{"compound": "ordered In0.75Al0.25As", "space_group": "Pmm2", "method": "PBE", "formation energy from the elements [eV per atom]": -0.30}
{"compound": "B2 rubidium chloride", "system": "biaxial ε∥ = -0.5%, (110) plane", "method": "PET-OMat-S (machine-learned potential)", "strain energy Es [meV per atom]": 0.146, "mean in-plane stress σ∥ (positive = tensile) [GPa]": -0.148}